DFT results

With r²SCAN, we obtain for V in Im-3m a vibrational free energy at 50 K of 33 meV/atom, a vibrational free energy at 100 K of 30 meV/atom, a vibrational free energy at 200 K of 14 meV/atom, a vibrational free energy at 298 K of -14 meV/atom, a vibrational free energy at 600 K of -140 meV/atom and a vibrational free energy at 1000 K of -366 meV/atom.
With r²SCAN, we obtain for half-Heusler ScPtSb in F4̄3m a vibrational free energy at 50 K of 29 meV/atom, a vibrational free energy at 100 K of 25 meV/atom, a vibrational free energy at 200 K of 5 meV/atom, a vibrational free energy at 298 K of -26 meV/atom, a vibrational free energy at 600 K of -163 meV/atom and a vibrational free energy at 1000 K of -406 meV/atom.
With r²SCAN, we obtain for CaGeSeO₆ in P312 a vibrational free energy at 50 K of 79 meV/atom, a vibrational free energy at 100 K of 78 meV/atom, a vibrational free energy at 200 K of 72 meV/atom, a vibrational free energy at 298 K of 59 meV/atom, a vibrational free energy at 600 K of -12 meV/atom and a vibrational free energy at 1000 K of -162 meV/atom.
Calculations on CdZnSe2 in P3m1 with r2SCAN+rVV10 yield a vibrational free energy at 50 K of 24 meV/atom, a vibrational free energy at 100 K of 18 meV/atom, a vibrational free energy at 200 K of -7 meV/atom, a vibrational free energy at 298 K of -43 meV/atom, a vibrational free energy at 600 K of -197 meV/atom and a vibrational free energy at 1000 K of -461 meV/atom.
With r²SCAN, we obtain for Sc(TeO₃)F in Pnna a vibrational free energy at 50 K of 62 meV/atom, a vibrational free energy at 100 K of 60 meV/atom, a vibrational free energy at 200 K of 49 meV/atom, a vibrational free energy at 298 K of 30 meV/atom, a vibrational free energy at 600 K of -63 meV/atom and a vibrational free energy at 1000 K of -244 meV/atom.
With r2SCAN+rVV10, we obtain for Ga₃AlSb₄ in P4̄3m a vibrational free energy at 50 K of 29 meV/atom, a vibrational free energy at 100 K of 24 meV/atom, a vibrational free energy at 200 K of 2 meV/atom, a vibrational free energy at 298 K of -31 meV/atom, a vibrational free energy at 600 K of -174 meV/atom and a vibrational free energy at 1000 K of -423 meV/atom.
With r2SCAN+rVV10, we obtain for Y₂ZnSe₄ spinel a vibrational free energy at 50 K of 25 meV/atom, a vibrational free energy at 100 K of 20 meV/atom, a vibrational free energy at 200 K of -2 meV/atom, a vibrational free energy at 298 K of -36 meV/atom, a vibrational free energy at 600 K of -183 meV/atom and a vibrational free energy at 1000 K of -438 meV/atom.
With r²SCAN, we obtain for Hg₂P₃Cl in C2/c a vibrational free energy at 50 K of 35 meV/atom, a vibrational free energy at 100 K of 30 meV/atom, a vibrational free energy at 200 K of 7 meV/atom, a vibrational free energy at 298 K of -25 meV/atom, a vibrational free energy at 600 K of -166 meV/atom and a vibrational free energy at 1000 K of -411 meV/atom.
Calculations on C₆H₃Li₂N₃O₇ in P2₁ with r2SCAN+rVV10 yield a vibrational free energy at 50 K of 149 meV/atom, a vibrational free energy at 100 K of 147 meV/atom, a vibrational free energy at 200 K of 140 meV/atom, a vibrational free energy at 298 K of 129 meV/atom, a vibrational free energy at 600 K of 69 meV/atom and a vibrational free energy at 1000 K of -52 meV/atom.
With r2SCAN+rVV10, we obtain for SrCa₄Te₅ in I4/mmm a vibrational free energy at 50 K of 21 meV/atom, a vibrational free energy at 100 K of 15 meV/atom, a vibrational free energy at 200 K of -11 meV/atom, a vibrational free energy at 298 K of -48 meV/atom, a vibrational free energy at 600 K of -207 meV/atom and a vibrational free energy at 1000 K of -477 meV/atom.
Calculations on BaNi₂Al₉ in P6/mmm with r²SCAN yield a vibrational free energy at 50 K of 42 meV/atom, a vibrational free energy at 100 K of 39 meV/atom, a vibrational free energy at 200 K of 26 meV/atom, a vibrational free energy at 298 K of 3 meV/atom, a vibrational free energy at 600 K of -110 meV/atom and a vibrational free energy at 1000 K of -317 meV/atom.
Calculations on LaO(O₂) in Cmcm with r²SCAN yield a vibrational free energy at 50 K of 59 meV/atom, a vibrational free energy at 100 K of 56 meV/atom, a vibrational free energy at 200 K of 44 meV/atom, a vibrational free energy at 298 K of 24 meV/atom, a vibrational free energy at 600 K of -77 meV/atom and a vibrational free energy at 1000 K of -267 meV/atom.
Calculations on BiSiTe₃ in R3̄ with r2SCAN+rVV10 yield a vibrational free energy at 50 K of 24 meV/atom, a vibrational free energy at 100 K of 16 meV/atom, a vibrational free energy at 200 K of -13 meV/atom, a vibrational free energy at 298 K of -53 meV/atom, a vibrational free energy at 600 K of -219 meV/atom and a vibrational free energy at 1000 K of -498 meV/atom.
Calculations on PbNiIO₆ in P312 with r²SCAN yield a vibrational free energy at 50 K of 66 meV/atom, a vibrational free energy at 100 K of 64 meV/atom, a vibrational free energy at 200 K of 53 meV/atom, a vibrational free energy at 298 K of 35 meV/atom, a vibrational free energy at 600 K of -56 meV/atom and a vibrational free energy at 1000 K of -232 meV/atom.
With r²SCAN, we obtain for Co₂Al₅ in P6₃/mmc a vibrational free energy at 50 K of 50 meV/atom, a vibrational free energy at 100 K of 49 meV/atom, a vibrational free energy at 200 K of 39 meV/atom, a vibrational free energy at 298 K of 20 meV/atom, a vibrational free energy at 600 K of -76 meV/atom and a vibrational free energy at 1000 K of -262 meV/atom.
Calculations on Cr₄SnSe₈ in F4̄3m with r²SCAN yield a vibrational free energy at 50 K of 31 meV/atom, a vibrational free energy at 100 K of 27 meV/atom, a vibrational free energy at 200 K of 8 meV/atom, a vibrational free energy at 298 K of -22 meV/atom, a vibrational free energy at 600 K of -156 meV/atom and a vibrational free energy at 1000 K of -394 meV/atom.
Calculations on CoPt₃O₆ in Cmmm with r2SCAN+U yield a vibrational free energy at 50 K of 73 meV/atom, a vibrational free energy at 100 K of 72 meV/atom, a vibrational free energy at 200 K of 64 meV/atom, a vibrational free energy at 298 K of 49 meV/atom, a vibrational free energy at 600 K of -32 meV/atom and a vibrational free energy at 1000 K of -194 meV/atom.
Calculations on Al₂O₃ in Pbca with r²SCAN yield a vibrational free energy at 50 K of 93 meV/atom, a vibrational free energy at 100 K of 92 meV/atom, a vibrational free energy at 200 K of 89 meV/atom, a vibrational free energy at 298 K of 82 meV/atom, a vibrational free energy at 600 K of 27 meV/atom and a vibrational free energy at 1000 K of -98 meV/atom.
Calculations on MgGeAs2 in I-42d with r²SCAN yield a vibrational free energy at 50 K of 35 meV/atom, a vibrational free energy at 100 K of 31 meV/atom, a vibrational free energy at 200 K of 13 meV/atom, a vibrational free energy at 298 K of -15 meV/atom, a vibrational free energy at 600 K of -143 meV/atom and a vibrational free energy at 1000 K of -373 meV/atom.
Calculations on C12H8S4 in P-1 with r2SCAN+rVV10 yield a vibrational free energy at 50 K of 188 meV/atom, a vibrational free energy at 100 K of 187 meV/atom, a vibrational free energy at 200 K of 181 meV/atom, a vibrational free energy at 298 K of 171 meV/atom, a vibrational free energy at 600 K of 120 meV/atom and a vibrational free energy at 1000 K of 14 meV/atom.
With r²SCAN, we obtain for Rb₂CaCd₂O₄ in C2/m a vibrational free energy at 50 K of 40 meV/atom, a vibrational free energy at 100 K of 36 meV/atom, a vibrational free energy at 200 K of 19 meV/atom, a vibrational free energy at 298 K of -8 meV/atom, a vibrational free energy at 600 K of -133 meV/atom and a vibrational free energy at 1000 K of -356 meV/atom.
With r2SCAN+U, we obtain for CrVO4-type FePO₄ a vibrational free energy at 50 K of 92 meV/atom, a vibrational free energy at 100 K of 91 meV/atom, a vibrational free energy at 200 K of 85 meV/atom, a vibrational free energy at 298 K of 73 meV/atom, a vibrational free energy at 600 K of 4 meV/atom and a vibrational free energy at 1000 K of -138 meV/atom.
With r2SCAN+rVV10, we obtain for NiGa₂Se₄ in P3̄m1 a vibrational free energy at 50 K of 30 meV/atom, a vibrational free energy at 100 K of 26 meV/atom, a vibrational free energy at 200 K of 6 meV/atom, a vibrational free energy at 298 K of -25 meV/atom, a vibrational free energy at 600 K of -162 meV/atom and a vibrational free energy at 1000 K of -403 meV/atom.
Calculations on tetragonal TlSe with r2SCAN+rVV10 yield a vibrational free energy at 50 K of 13 meV/atom, a vibrational free energy at 100 K of 3 meV/atom, a vibrational free energy at 200 K of -34 meV/atom, a vibrational free energy at 298 K of -82 meV/atom, a vibrational free energy at 600 K of -276 meV/atom and a vibrational free energy at 1000 K of -592 meV/atom.